First-principles data

gas-phase oxygen transfer Rh(hfac)(CO) + N2O → RhO(hfac)(CO) + N2, hfac: hexafluoroacetylacetonate / ωB97X-D3(BJ) / distance between the newly bonded Rh and O atoms in the first product 1.74 angstrom / MBO(Rh–O) for the new bond in the first product 1.59 / first product's Hirshfeld charge on rhodium 0.41 e